DFT results

TaMg2LaN4 (Pmn2_1), temp. 600 K | r²SCAN | median speed (heat carriers along the best direction): 2.5 km/s | median lifetime (heat carriers along the best direction): 12 ps
V2TiSr3O9 (C2) | r2SCAN+U and HSE06 | highest polar longitudinal frequency: 826 cm-1
lithium uranate (Pnma) | r²SCAN | mean phonon frequency (Li): 355 cm-1 | mean phonon frequency (U): 158 cm-1 | mean phonon frequency (O): 385 cm-1
Bi3TaO7 (C2221), holes | HSE06 with spin–orbit coupling | Seebeck coefficient at 600 K (doping 1e+18 per cm³): 758 μV/K | Seebeck coefficient at 600 K (doping 1e+19 per cm³): 560 μV/K | Seebeck coefficient at 600 K (doping 1e+20 per cm³): 362 μV/K | Seebeck coefficient at 600 K (doping 1e+21 per cm³): 167 μV/K